Simulation summary

Calculations on monoclinic IrZnCl$_{6}$ (C2) with r2SCAN+rVV10 yield a nearest neighbours (Ir–Cl) of 2.32 Å and a nearest neighbours (Zn–Cl) of 2.43 Å.
With DFT (r2SCAN), we obtain for triclinic CrY$_{6}$Ge$_{2}$S$_{14}$ (P1) an electron mass (at 23° from a) of 4.8 m_e, an electron mass (at 10° from [110]) of 7.3 m_e and an electron mass (at 6° from the normal to the ab plane) of 31 m_e.
Calculations on CaCo2RhSi2 (Imma) with DFT (r2SCAN) yield an absorption of a small sphere in water (400 to 700 nm) of 18 μm²/μm³ and an absorption of a small sphere in water (700 to 1350 nm) of 6.3 μm²/μm³.
Calculations on rhombohedral FeCuBi$_{2}$O$_{6}$ (R3) with r2SCAN+U yield a sizes of spin moments (with spin-orbit coupling, Cu) of 0.91 μB, a sizes of spin moments (with spin-orbit coupling, Fe) of 3.78 μB and a net spin moment (with spin-orbit coupling) of 2.99 μB per formula unit.
Calculations on monoclinic NpCeNa$_{2}$Te$_{4}$ (P2/m) with r2SCAN+rVV10 yield an energy above hull of 0.0 meV/atom, a cohesive energy of 4.15 eV/atom, a density of 5.85 g/cm³ and a formation energy with spin-orbit coupling of -1.424 eV/atom.
Calculations on Sc9Ga3O2 (P-3m1) with DFT (r2SCAN) yield a states at the Fermi level of 0.51 per eV per atom.
With DFT (r2SCAN), we obtain for tetragonal GaZn$_{2}$La$_{5}$ (I4/mcm) an electrons per atom (filled shells, La 5d) of 2.3, a band centre from the Fermi level (filled shells, La 5d) of -1.19 eV, an electrons per atom (filled shells, La 4f) of 0.1, a band centre from the Fermi level (filled shells, La 4f) of -0.73 eV, an electrons per atom (filled shells, Zn 3d) of 9.9 and a band centre from the Fermi level (filled shells, Zn 3d) of -7.08 eV.
With DFT (r2SCAN), we obtain for Sc3FeAl3Si2 (P-62m) an electrons per atom (filled shells, Sc 3d) of 1.9, a band centre from the Fermi level (filled shells, Sc 3d) of -2.12 eV, an electrons per atom (filled shells, Fe 3d) of 7.0, a band centre from the Fermi level (filled shells, Fe 3d) of -1.77 eV, an electrons per atom (filled shells, Al 3p) of 2.4 and a band centre from the Fermi level (filled shells, Al 3p) of -3.60 eV.
Calculations on Sc4Ru2CuIn (R-3m) with DFT (r2SCAN) yield an electrons per atom (filled shells, In 5s) of 1.2, a band centre from the Fermi level (filled shells, In 5s) of -6.41 eV, an electrons per atom (filled shells, In 5p) of 2.7 and a band centre from the Fermi level (filled shells, In 5p) of -2.46 eV.
With DFT (r2SCAN), we obtain for rhombohedral ScK$_{2}$Te$_{3}$O$_{12}$ (R-3m) a field gradient Vzz (K) of -0.09 ×10²¹ V/m², a field gradient's asymmetry (K) of 0.00, a quadrupole coupling size (K) of 0.133 MHz, a highest NQR line (K) of 0.067 MHz, a field gradient Vzz (Sc) of -0.20 ×10²¹ V/m² and a field gradient's asymmetry (Sc) of 0.00.
With DFT (r2SCAN), we obtain for hexagonal Co$_{3}$Mg$_{2}$Si (P6$_{3}$/mmc) a largest spin moment within a sphere of 1.64 μB and a best other order less best altermagnet of -172 meV per magnetic atom.
With r2SCAN+rVV10, we obtain for triclinic C$_{20}$H$_{40}$Cl$_{2}$CoN$_{8}$O$_{6}$ (P-1) a mean Bader basin volume (N) of 12.0 Å³, a mean Bader basin volume (H) of 5.0 Å³, a mean Bader basin volume (Co) of 9.4 Å³, a mean Bader basin volume (C) of 9.2 Å³, a mean Bader basin volume (O) of 19.5 Å³ and a mean Bader basin volume (Cl) of 34.7 Å³.
With DFT (r2SCAN), we obtain for SrHfAs2 (R-3m) a quadrupole coupling size (Hf) of 314 MHz, a highest NQR line (Hf) of 67.4 MHz, a field gradient Vzz (As) of -1.59 ×10²¹ V/m², a field gradient's asymmetry (As) of 0.00, a quadrupole coupling size (As) of 11.9 MHz and a highest NQR line (As) of 5.97 MHz.
With r2SCAN+rVV10 shifted to the HSE06 gap, we obtain for orthorhombic AgLaSrSe$_{3}$ (Pnma) a calculated onset above band gap of 0.14 eV, an onset of direct absorption at 10 per μm of 3.19 eV, a direct absorption at 589 nm of 0.00 per μm and an efficiency of an ideal solar cell 0.5 μm thick by direct absorption of 13.8 %.
With DFT (r2SCAN), we obtain for Os-189 Moessbauer spectrometry of trigonal OsInBaO$_{6}$ (P312) an isomer shift against a source of ¹⁸⁹Ir (Os) of -1.86 mm/s.
With r2SCAN+U, we obtain for cubic VGdF$_{6}$ (Fm-3m) a calculated band gap of 1.7 eV.
With DFT (r2SCAN), we obtain for orthorhombic Ga$_{4}$Cu$_{4}$La$_{3}$ (Immm) a mean Bader basin volume (La) of 23.2 Å³, a mean Bader basin volume (Cu) of 18.4 Å³ and a mean Bader basin volume (Ga) of 21.2 Å³.
With r2SCAN+rVV10, we obtain for tetragonal HgSr$_{2}$Li$_{3}$Sb$_{4}$ (P-4m2) an absorption of a small sphere in water (400 to 700 nm) of 13 μm²/μm³ and an absorption of a small sphere in water (700 to 1350 nm) of 11 μm²/μm³.
With DFT (r2SCAN), we obtain for tetragonal Sc$_{4}$BBi$_{2}$ (I4/mmm) an absorption of a small sphere in water (400 to 700 nm) of 12 μm²/μm³ and an absorption of a small sphere in water (700 to 1350 nm) of 5.7 μm²/μm³.
Calculations on orthorhombic RhPd$_{2}$Te$_{2}$ (Ibam) with DFT (r2SCAN) yield a volume of 19 Å³ per atom.
Calculations on rhombohedral InScO (R-3m) with DFT (r2SCAN) yield a quadrupole coupling size (In) of 310 MHz, a highest NQR line (In) of 51.7 MHz, a field gradient Vzz (O) of -0.96 ×10²¹ V/m², a field gradient's asymmetry (O) of 0.00, a quadrupole coupling size (O) of 0.594 MHz and a highest NQR line (O) of 0.178 MHz.
Calculations on CaTi4Se8 (R-3m) with DFT (r2SCAN) yield a states at the Fermi level of 0.52 per eV per atom.
With DFT (r2SCAN), we obtain for Fe3Ni (P4/mmm) a plasma frequency of 6.54 eV, a rms Fermi velocity of 5.71 ×10⁵ m/s, a resistivity times mean free path of 9.48 ×10⁻¹⁶ Ω m², a lowest plasma frequency of 6.42 eV, a highest plasma frequency of 6.78 eV and a resistivity times mean free path along best axis of 7.66 ×10⁻¹⁶ Ω m².
With DFT (r2SCAN), we obtain for orthorhombic MnCa$_{3}$N$_{3}$ (Cmcm) a distance to the next valence band of its spin of 0.49 eV.
With r2SCAN+rVV10, we obtain for triclinic C$_{15}$H$_{10}$BrFO$_{3}$S (P-1) an electrons per atom (filled shells, S 3p) of 1.6, a band centre from the valence band top (filled shells, S 3p) of -7.35 eV, an electrons per atom (filled shells, Br 4p) of 5.0, a band centre from the valence band top (filled shells, Br 4p) of -2.27 eV, an electrons per atom (filled shells, F 2p) of 5.2 and a band centre from the valence band top (filled shells, F 2p) of -6.02 eV.
Calculations on Ni3Rh2Pt4 (C2/m) with DFT (r2SCAN) yield a calculated band gap with spin-orbit coupling of 0.00 eV.
With r2SCAN+rVV10, we obtain for VF5 (P21) a calculated band gap of 3.4 eV.
With DFT (r2SCAN), we obtain for tetragonal Pt$_{6}$TiHf (P4/mmm) a states at the Fermi level per eV per atom of its element (Hf 5d) of 0.074, a states at the Fermi level per eV per atom of its element (Ti 3d) of 0.64 and a states at the Fermi level per eV per atom of its element (Pt 5d) of 0.041.
Calculations on monoclinic Bi$_{6}$Sr$_{4}$Se$_{13}$ (P2$_{1}$/m) with r2SCAN+rVV10 yield a calculated least direct gap of 0.68 eV and a calculated band gap with spin-orbit coupling of 0.32 eV.
Calculations on SrCu2(BO3)2 (I-42m) with hybrid DFT (HSE06) yield a calculated band gap of 3.8 eV.
Calculations on trigonal TaTlO$_{3}$ (P-31c) with r2SCAN shifted to the HSE06 gap + spin-orbit coupling yield a refractive index at 589 nm (across c) of 2.31 and a refractive index at 589 nm (along c) of 2.26.
Calculations on orthorhombic Cr$_{3}$WV$_{4}$ (Pmmm) with DFT (r2SCAN) yield a mean Bader basin volume (V) of 11.1 Å³, a mean Bader basin volume (W) of 19.4 Å³ and a mean Bader basin volume (Cr) of 13.8 Å³.